According to r2SCAN, KOsCa2O6 in Fm-3m has a heat of formation of -1.75 eV/atom.
According to PET-OMat-S (machine-learned potential), MnMg2Se3 in C2/m has a heat of formation of -0.95 eV/atom.